Calculated properties

P-6m2 WN(10-12) on P-4m2 CdZnTe2(001) [zincblende (100)], fit 3 was studied in r²SCAN+rVV10 with HSE06 band edges (remark: this method failed a lab check: a barrier's change between two metals on one substrate), where its electron Schottky barrier equals 0.515 eV and its hole Schottky barrier equals 1.01 eV.
an Im-3m Mo(110) contact to I4_1/amd BaCu2O2(001) was studied in r²SCAN+rVV10 with HSE06 band edges (remark: this method failed a lab check: a barrier's change between two metals on one substrate), where its electron Schottky barrier equals 0.443 eV and its hole Schottky barrier equals 2.14 eV.
a P6_3/mmc Re(0001) contact to P-3m1 Er2O2Se(0001) was studied in r²SCAN+rVV10 with HSE06 band edges (remark: this method failed a lab check: a barrier's change between two metals on one substrate; 4f levels left out), where its electron Schottky barrier equals 1.61 eV and its hole Schottky barrier equals 1.37 eV.
Within r²SCAN+rVV10 with HSE06 band edges, the Ag(111)–single-layer MoSSe (S side down) interface (remark: this method failed a lab check: a barrier's change between two contacts, against spectra) is found to have an electron Schottky barrier of 0.262 eV and a hole Schottky barrier of 1.68 eV.
Cu(111) deposited on B2O3(01−11) was studied in r²SCAN+rVV10 with HSE06 band edges, where its electron Schottky barrier equals 3.01 eV.
a Pm-3m NiAl(110) contact to P6_3mc BeO(10-10) was studied in r²SCAN+rVV10 with HSE06 band edges (remark: this method failed a lab check: a barrier's change between two metals on one substrate), where its electron Schottky barrier equals 5.08 eV and its hole Schottky barrier equals 4.52 eV.
a P6_3/mmc Ti2AlN(0001) contact to Pnma K2SO4(001), coincidence cell 2 was studied in r²SCAN+rVV10 with HSE06 band edges (remark: this method failed a lab check: a barrier's change between two metals on one substrate), where its electron Schottky barrier equals 1.76 eV and its hole Schottky barrier equals 5.83 eV.
a Pm-3m BaNbO3(100) contact to Pnnm CaCl2(010) was studied in r²SCAN+rVV10 with HSE06 band edges (remark: this method failed a lab check: a barrier's change between two metals on one substrate), where its electron Schottky barrier equals 1.76 eV and its hole Schottky barrier equals 5.29 eV.
a Fm-3m Pt(111) contact to C2/m In2Ge2O7(110), coincidence cell 2 was studied in r²SCAN+rVV10 with HSE06 band edges (remark: this method failed a lab check: a barrier's change between two metals on one substrate), where its electron Schottky barrier equals 0.518 eV and its hole Schottky barrier equals 3.36 eV.
P6/mmm TaB2(10-12) on Fm-3m K2PtCl6(100) was studied in r²SCAN+rVV10 with HSE06 band edges (remark: this method failed a lab check: a barrier's change between two metals on one substrate), where its electron Schottky barrier equals 0.219 eV and its hole Schottky barrier equals 2.71 eV.
Within r²SCAN+rVV10 with HSE06 band edges, a Fm-3m TiN(100) contact to Pm-3m CsCl(100), coincidence cell 2 (remark: this method failed a lab check: a barrier's change between two metals on one substrate) is found to have an electron Schottky barrier of 1.16 eV and a hole Schottky barrier of 5.43 eV.
a Zr5Si3/Si(001) stack was studied in r²SCAN with HSE06 band edges (remark: this method failed a lab check: a barrier's change on adding atoms), where its electron Schottky barrier equals 0.282 eV and its hole Schottky barrier equals 0.837 eV.